First-principles data

| Formula | Space group | System | Functional | Conduction band minimum below the vacuum level [eV] |
|---|---|---|---|---|
| Ba$_3$SiI$_2$ | Fddd, orthorhombic | (0 1 0)-oriented surface, 10.4-Å-thick slab | SOGGA | 2.26 |